Simulation summary

[r²SCAN] Mg2PN3 in Cmc21, #36, (010) surface plane: surface energy = 1.6 J/m2
[r²SCAN] Zr2Co17 in R-3m, #166, (11-20) surface plane: surface energy = 2.4 J/m2
[r²SCAN] LiPd2Ag3 in Cmmm, #65, (110) surface plane: surface energy = 1.2 J/m2
[r²SCAN] Ni3Si4 in R-3m, #166, (10-17) surface plane, nonmagnetic calculation: surface energy = 1.5 J/m2